First-principles data

| Compound | Case | Method | a [Å] | Average distance from the dopant site to its 12 nearest neighbors [Å] | ΔV_atom/V_atom [%] |
|---|---|---|---|---|---|
| elemental silver | Cd_Ag, 1/27 substitution | DFT (r2SCAN) | 4.113 | 2.917 | 0.488 |